C8H6N2S6 (P21/c), at 0.5 GPa | PET-OMat-S+D3(BJ) (machine-learned potential) | lowest zone-centre optic mode frequency (negative when imaginary) -47.58 cm⁻¹
Ba1 Cu1 F2 O2 Sr1 (Cmcm, #63) | SevenNet-0 (machine-learned potential) | lowest zone-centre optic mode frequency (negative when imaginary) 91.93 cm⁻¹
Cu1 Ni4 Pt3 (I4/mmm, #139) | EAM (force field) | lowest zone-centre optic mode frequency (negative when imaginary) 83.47 cm⁻¹
Ag1 Au1 Hf1 (I4mm, #107) | DFT-PBEsol | lowest zone-centre optic mode frequency (negative when imaginary) 104.3 cm⁻¹
C5 Mo3 Ti1 W1 (Amm2, #38) | PET-OMat-S (machine-learned potential) | lowest zone-centre optic mode frequency (negative when imaginary) 99.41 cm⁻¹
Mn1 Pt5 Sb1 (P4/mmm, #123) | DFT-PBEsol | lowest zone-centre optic mode frequency (negative when imaginary) 75.36 cm⁻¹
ScRhH6 (R-3m) | PET-OMat-S (machine-learned potential) | lowest zone-centre optic mode frequency (negative when imaginary) -100.1 cm⁻¹
Al2 Ni7 (P3̄m1, #164) | EAM (force field) | lowest zone-centre optic mode frequency (negative when imaginary) 88.97 cm⁻¹
C1 Ge1 Ru2 Tb1 (Cmcm, #63) | PET-OMat-S (machine-learned potential) | lowest zone-centre optic mode frequency (negative when imaginary) 90.17 cm⁻¹
Fe7 Ni2 (P3̄1m, #162) | MACE-MPA-0 (machine-learned potential) | lowest zone-centre optic mode frequency (negative when imaginary) 91.83 cm⁻¹
V2RuNi3 (P4/mmm) | DFT-PBEsol | lowest zone-centre optic mode frequency (negative when imaginary) 103.4 cm⁻¹
O6 Pb1 Sr2 U1 (Fm3̄m, #225) | SevenNet-l3i5 (machine-learned potential) | lowest zone-centre optic mode frequency (negative when imaginary) -209.1 cm⁻¹
C₁₂H₄Br₄O₂ (P2₁/c, #14) | r²SCAN+D3(BJ) | lowest zone-centre optic mode frequency (negative when imaginary) 32.26 cm⁻¹
Mg2Zn3S2Te3 (R3m) | PET-MAD-S 1.6 (machine-learned potential) | lowest zone-centre optic mode frequency (negative when imaginary) 22.66 cm⁻¹
Se2 Sr1 Te1 (P4mm, #99) | BEEF-vdW | lowest zone-centre optic mode frequency (negative when imaginary) -45.09 cm⁻¹
Cs1 Li1 O4 Os1 (I4̄, #82) | DFT-PBEsol | lowest zone-centre optic mode frequency (negative when imaginary) 65.53 cm⁻¹
Ba4 I1 Sb1 Te2 (I4/mmm, #139) | DFT-PBEsol | lowest zone-centre optic mode frequency (negative when imaginary) 38.37 cm⁻¹
C₅H₅FAtN (P2₁/m, #11) | PET-MAD-S 1.6+D3(BJ) (machine-learned potential) | lowest zone-centre optic mode frequency (negative when imaginary) -32.33 cm⁻¹
Li3N (P6/mmm), -2% biaxial strain in the (0001) plane | DFT-PBEsol | lowest zone-centre optic mode frequency (negative when imaginary) -120.5 cm⁻¹ | average high-frequency dielectric constant 5.958 | zero-frequency electronic refractive index (directional average) 2.441 [measured: unstrained Li3N (P6/mmm): refractive index = 2.12 (at 589 nm, only one index listed)]
Au1 In1 Mn1 (I4mm, #107) | PET-OMat-S (machine-learned potential) | lowest zone-centre optic mode frequency (negative when imaginary) 72.34 cm⁻¹
ordered Mg₀.₅Hg₀.₅Se₀.₂₅Te₀.₇₅ (R3m, #160) | MACE-MPA-0 (machine-learned potential) | lowest zone-centre optic mode frequency (negative when imaginary) 20.37 cm⁻¹
Bi1 Hf1 Mg2 O6 (R3, #146) | SevenNet-0 (machine-learned potential) | lowest zone-centre optic mode frequency (negative when imaginary) 120.0 cm⁻¹
Au1 F6 I1 (R3̄, #148) | DFT-PBEsol | lowest zone-centre optic mode frequency (negative when imaginary) 17.43 cm⁻¹
B2 W₀.₅Mo₀.₅ (Pm3̄m, #221), (001) biaxial strain, ε = +1% | DFT-r2SCAN | lowest zone-centre optic mode frequency (negative when imaginary) 180.9 cm⁻¹
Al4 Ca2 Ga3 Li1 (P4̄m2, #115) | DFT-PBEsol | lowest zone-centre optic mode frequency (negative when imaginary) 69.27 cm⁻¹
Ge2 Hf1 Pt4 Si2 Zr2 (Immm, #71) | PET-OMat-S (machine-learned potential) | lowest zone-centre optic mode frequency (negative when imaginary) 36.44 cm⁻¹
ordered Cd₀.₁₂₅Mg₀.₈₇₅S₀.₇₅Se₀.₂₅ (P3m1, #156) | DFT-PBEsol | lowest zone-centre optic mode frequency (negative when imaginary) 24.39 cm⁻¹
Cl2 I1 Li1 (P6₃/mmc, #194) | DFT-PBEsol | lowest zone-centre optic mode frequency (negative when imaginary) -36.96 cm⁻¹
IrCu4Al5 (P4/mmm) | DFT-PBEsol | lowest zone-centre optic mode frequency (negative when imaginary) 63.84 cm⁻¹
Fe6CoNi3 (P4mm) | MEAM (force field) | lowest zone-centre optic mode frequency (negative when imaginary) 55.19 cm⁻¹
N2 O1 Ta1 Y1 (Ima2, #46) | DFT-PBEsol | lowest zone-centre optic mode frequency (negative when imaginary) 79.40 cm⁻¹ | average high-frequency dielectric constant 10.35 | zero-frequency electronic refractive index (directional average) 3.218
C6 Cs2 Li1 N6 Ru1 (Fm3̄m, #225) | MACE-MPA-0 (machine-learned potential) | lowest zone-centre optic mode frequency (negative when imaginary) -48.89 cm⁻¹